Simulation summary

sodium orthophosphate (Na3PO4) in #218
functional: r²SCAN
crystallographic density D_x: 2.66 g/cm³
signed distance to the hull of all other phases (positive above): 46 meV atom⁻¹
E_coh per atom: 4.57 eV atom⁻¹
measured: Na3PO4 (P-421c): cohesive energy = 3550.7 kJ/mol (298 K)

Li5O2(OH) in P-1
functional: r²SCAN
crystallographic density D_x: 1.94 g/cm³
E_coh per atom: 3.92 eV atom⁻¹

Ba5NiPd3Cu in Cmc21
functional: r²SCAN
crystallographic density D_x: 6.11 g/cm³
signed distance to the hull of all other phases (positive above): 61 meV atom⁻¹
E_coh per atom: 3.43 eV atom⁻¹
density of states at the Fermi energy: 0.44 per eV per atom

Mo2BaAs2 in #63
functional: r²SCAN
crystallographic density D_x: 7.42 g/cm³
E_coh per atom: 4.24 eV atom⁻¹
density of states at the Fermi energy: 0.451 per eV per atom

schafarzikite-type zinc antimonite
functional: r²SCAN
crystallographic density D_x: 5.68 g/cm³
signed distance to the hull of all other phases (positive above): -8 meV atom⁻¹
E_coh per atom: 4.04 eV atom⁻¹

Ni2ZrSb in Fm-3m
functional: PBE
crystallographic density D_x: 8.69 g/cm³
signed distance to the hull of all other phases (positive above): 147 meV atom⁻¹
E_coh per atom: 5.02 eV atom⁻¹
density of states at the Fermi energy: 0.39 per eV per atom

Ca2PO4I in #14
functional: r²SCAN
crystallographic density D_x: 3.51 g/cm³
signed distance to the hull of all other phases (positive above): -5 meV atom⁻¹
E_coh per atom: 5.42 eV atom⁻¹

AuBe5-type Cu5Zr
functional: r2SCAN+rVV10
crystallographic density D_x: 8.65 g/cm³
signed distance to the hull of all other phases (positive above): -6 meV atom⁻¹
E_coh per atom: 4.58 eV atom⁻¹
density of states at the Fermi energy: 0.63 per eV per atom

AlB2-type ZrB2 in P6/mmm
functional: r2SCAN+rVV10
crystallographic density D_x: 6.10 g/cm³
signed distance to the hull of all other phases (positive above): -371 meV atom⁻¹
E_coh per atom: 7.28 eV atom⁻¹
density of states at the Fermi energy: 0.09 per eV per atom
measured: density = 6.1 g/cm³ (pore-free), cohesive energy = 484.15 kcal/mol, or 6.9983 eV per atom (derived from formation enthalpy at 298 K)

Ti4YCaSi2 in #38
functional: r²SCAN
crystallographic density D_x: 3.87 g/cm³
E_coh per atom: 4.72 eV atom⁻¹
density of states at the Fermi energy: 0.687 per eV per atom

Nd2Ti2O7 in Fd-3m
functional: r²SCAN
crystallographic density D_x: 5.99 g/cm³
signed distance to the hull of all other phases (positive above): 45 meV atom⁻¹
measured: Nd2Ti2O7 (P21/m): density = 5850 kg/m³

orthorhombic stannous sulfide in #62
functional: r²SCAN
crystallographic density D_x: 4.90 g/cm³
signed distance to the hull of all other phases (positive above): -79 meV atom⁻¹
E_coh per atom: 3.60 eV atom⁻¹
measured: density = 5.08 g/cm³ (288 to 298 K), cohesive energy = 682 kJ/mol (heats of formation)

OsRe4TiN2 in #187
functional: PBEsol
crystallographic density D_x: 17.58 g/cm³
density of states at the Fermi energy: 0.44 per eV per atom

CoFeAs in #189
functional: r²SCAN
crystallographic density D_x: 8.43 g/cm³
signed distance to the hull of all other phases (positive above): 201 meV atom⁻¹
E_coh per atom: 4.12 eV atom⁻¹
density of states at the Fermi energy: 0.28 per eV per atom

SnBiTe in #156
functional: r2SCAN+rVV10
crystallographic density D_x: 7.54 g/cm³
E_coh per atom: 3.01 eV atom⁻¹

tetragonal Cu3DyBa2O6
functional: r²SCAN
crystallographic density D_x: 6.83 g/cm³
signed distance to the hull of all other phases (positive above): -14 meV atom⁻¹